First-principles data

[rSCAN] Ti₃Al (I4/mmm, tetragonal) (remark: doubtful: it includes the strain energy of another functional's geometry): total energy with respect to the P63/mmc structure = 32.18 meV atom⁻¹
[r2SCAN] Cd₃Hg₃S₄Se₂ (P3m1, trigonal): volume = 26.8 Å^3/atom